DFT results

decomposition of adsorbed CNH2 to adsorbed NH2 and adsorbed atomic carbon on Al-terminated RuAl(100) by harmonic transition-state theory on r2SCAN+rVV10//rev-vdW-DF2 (remark: the same calculation in rev-vdW-DF2 missed its lab check on barriers) -> log10 k_fwd (s⁻¹) at 200 °C 6.7, log10 k_fwd (s⁻¹) at 300 °C 7.9, log10 k_fwd (s⁻¹) at 400 °C 8.8, log10 k_b (s⁻¹ per site, unit coverages) at 300 °C 0.8
MoO(NH)Cl2* → Mo(NH)Cl2* + O* on the Mo/N-terminated β-Mo2N(001) surface by harmonic transition-state theory on r2SCAN+rVV10//rev-vdW-DF2 (remark: the same calculation in rev-vdW-DF2 missed its lab check on barriers; the program warned about an electronic state) -> log10 k_fwd (s⁻¹) at 200 °C -5.6, log10 k_fwd (s⁻¹) at 300 °C -2.2, log10 k_fwd (s⁻¹) at 400 °C 0.2, log10 k_b (s⁻¹ per site, unit coverages) at 300 °C 5.6
dissociation of adsorbed CH2NH into CHNH* and H* on Si-terminated t-WSi2(112) (tetragonal) by harmonic transition-state theory on RPBE//rev-vdW-DF2 -> log10 k_fwd (s⁻¹) at 200 °C 2.1, log10 k_fwd (s⁻¹) at 300 °C 4.0, log10 k_fwd (s⁻¹) at 400 °C 5.3, log10 k_b (s⁻¹ per site, unit coverages) at 300 °C 5.2, log10 of the reactive sticking coefficient at 300 °C -3.7
H abstraction from adsorbed cyclo[CH2CHCHCHCH2CHCHCH] giving adsorbed cyclo[CH2CHCHCHCHCHCHCH] and adsorbed H on Al-terminated θ-CuAl2(001) by harmonic transition-state theory on r2SCAN+rVV10//rev-vdW-DF2 (remark: the same calculation in rev-vdW-DF2 missed its lab check on barriers) -> log10 k_fwd (s⁻¹) at 200 °C 2.4, log10 k_fwd (s⁻¹) at 300 °C 4.4, log10 k_fwd (s⁻¹) at 400 °C 5.8, log10 k_b (s⁻¹ per site, unit coverages) at 300 °C 7.5
ε-TaN(10-11) surface reaction TaNBr4(ad) + H(ad) → TaNBr3(ad) + HBr(ad) (N termination) by harmonic transition-state theory on optB88-vdW//rev-vdW-DF2 (remark: the same calculation in rev-vdW-DF2 missed its lab check on barriers; close to its periodic image, so may depend on the cell's size; the barrier may be far too high, as the path may not begin at the reactant's lowest pose; only an estimate, as no saddle converged) -> log10 of the forward rate constant in s⁻¹ at 200 °C, per site at unit coverages -23.2, log10 of the forward rate constant in s⁻¹ at 300 °C, per site at unit coverages -16.9, log10 of the forward rate constant in s⁻¹ at 400 °C, per site at unit coverages -12.4, log10 k_b (s⁻¹ per site, unit coverages) at 300 °C -5.2
reaction Co(Me-amd)2* + H* → Co(Me-amd)* + HMe-amd* on Si-terminated CoSi2(111), HMe-amd: N,N'-dimethylacetamidine, Me-amd: N,N'-dimethylacetamidinate by harmonic transition-state theory on r2SCAN+rVV10//rev-vdW-DF2 (remark: the same calculation in rev-vdW-DF2 missed its lab check on barriers) -> log10 of the forward rate constant in s⁻¹ at 200 °C, per site at unit coverages 4.5, log10 of the forward rate constant in s⁻¹ at 300 °C, per site at unit coverages 6.0, log10 of the forward rate constant in s⁻¹ at 400 °C, per site at unit coverages 7.1, log10 k_b (s⁻¹ per site, unit coverages) at 300 °C 0.7
*C2H4 → *CH2CH + *H on TaSi2(10-12) (Si-terminated) by harmonic transition-state theory on optB88-vdW//rev-vdW-DF2 (remark: the same calculation in rev-vdW-DF2 missed its lab check on barriers) -> log10 k_fwd (s⁻¹) at 200 °C 6.5, log10 k_fwd (s⁻¹) at 300 °C 7.7, log10 k_fwd (s⁻¹) at 400 °C 8.5, log10 k_b (s⁻¹ per site, unit coverages) at 300 °C 6.3, log10 of the reactive sticking coefficient at 300 °C -1.2
BHF2(ads) → BF2(ads) + H(ads) on the W(110) surface by harmonic transition-state theory on RPBE//rev-vdW-DF2 -> log10 k_fwd (s⁻¹) at 200 °C 12.5, log10 k_fwd (s⁻¹) at 300 °C 12.8, log10 k_fwd (s⁻¹) at 400 °C 12.9, log10 k_b (s⁻¹ per site, unit coverages) at 300 °C 10.7, log10 of the reactive sticking coefficient at 300 °C -0.1
the reaction HCHO* → CH2* + O* on Si-terminated tetragonal MoSi2(112) by harmonic transition-state theory on rev-vdW-DF2 (remark: this method missed its lab check on barriers; the surface itself rearranges) -> log10 k_fwd (s⁻¹) at 200 °C 4.6, log10 k_fwd (s⁻¹) at 300 °C 6.1, log10 k_fwd (s⁻¹) at 400 °C 7.2, log10 k_b (s⁻¹ per site, unit coverages) at 300 °C -1.5, log10 of the reactive sticking coefficient at 300 °C 0.0
CHCCCH(ads) → CHCCC(ads) + H(ads) on the Ru(10-15) surface by harmonic transition-state theory on r2SCAN+rVV10//rev-vdW-DF2 (remark: the same calculation in rev-vdW-DF2 missed its lab check on barriers) -> log10 k_fwd (s⁻¹) at 200 °C 6.5, log10 k_fwd (s⁻¹) at 300 °C 7.7, log10 k_fwd (s⁻¹) at 400 °C 8.6, log10 k_b (s⁻¹ per site, unit coverages) at 300 °C 5.2, log10 of the reactive sticking coefficient at 300 °C 0.0
reaction Rh(CH3C(O)CHC(CH2)O)(acac)* → Rh(acac)* + CH3C(O)CHC(CH2)O* on Rh(111) precovered with 2.5 I per nm², 1.57 nm² cell, acac: acetylacetonate by harmonic transition-state theory on r2SCAN+rVV10//rev-vdW-DF2 (remark: the same calculation in rev-vdW-DF2 missed its lab check on clean surfaces' barriers; DFT didn't follow the whole path; the slab's lower magnetic state isn't used) -> log10 k_fwd (s⁻¹) at 200 °C -2.1, log10 k_fwd (s⁻¹) at 300 °C 0.8, log10 k_fwd (s⁻¹) at 400 °C 2.8, log10 k_b (s⁻¹ per site, unit coverages) at 300 °C 4.5
Pt(CH2CHCH)* fragmentation yielding Pt* and CH2CHCH* on PtSi(011) with Si as the terminating layer (crystal axes b < a < c) by harmonic transition-state theory on optB88-vdW//rev-vdW-DF2 (remark: the same calculation in rev-vdW-DF2 missed its lab check on barriers) -> log10 k_fwd (s⁻¹) at 200 °C 11.3, log10 k_fwd (s⁻¹) at 300 °C 11.6, log10 k_fwd (s⁻¹) at 400 °C 11.8, log10 k_b (s⁻¹ per site, unit coverages) at 300 °C 11.0